{"compound": "PbSnSSe", "space_group": "R3m", "system": "(11-20) surface, 8.5 Å film", "method": "DFT (LDA)", "specific surface energy [J/m²]": 0.4}
{"compound": "LaRhGe₃ (100) surface", "space_group": "I4mm, no. 107", "system": "4.4 Å thick", "method": "vdW-DF-C09", "electronic density of states near the Fermi level (within about 0.2 eV) [states/eV per atom]": 0.705}
{"compound": "ordered Ta₀.₂₅Nb₀.₇₅ (110) surface", "space_group": "Fm-3m, no. 225", "system": "9.4 Å thick", "method": "PET-OMat-S (machine-learned potential)", "specific surface energy [J/m²]": 2.0}
{"compound": "B2 cobalt aluminide", "system": "molybdenum incorporated on the aluminum sublattice, substituted fraction x = 1/16", "method": "DFT-PBEsol", "substitution energy E_sub [eV]": 2.0}
{"compound": "Al8Te4Se3S", "system": "sheet", "method": "DFT (LDA)", "remark": "doubtful", "conduction band minimum below the vacuum level [eV]": 3.7}
{"compound": "beta-GaAlO₃ (100) surface", "system": "17.7 Å thick", "method": "PBE+D3", "VBM depth below vacuum [eV]": 7.2}
{"compound": "beta-gallium selenide", "space_group": "P6₃/mmc, no. 194", "system": "two-dimensional (2D) nanosheet, 1L", "method": "PBE+D3(BJ)", "average distance from each atom to its closest neighbor [angstrom]": 2.469, "thickness d from the bottommost to the topmost atom [angstrom]": 4.835, "unit-cell parameter a [angstrom]": 3.776}
{"compound": "SnGeSTe", "space_group": "R3m, no. 160", "system": "indium incorporated on the germanium sublattice, substituted fraction x = 1/7", "method": "DFT (LDA)", "remark": "doubtful: it includes the strain energy of another functional's geometry", "substitution energy E_sub [eV]": -0.1}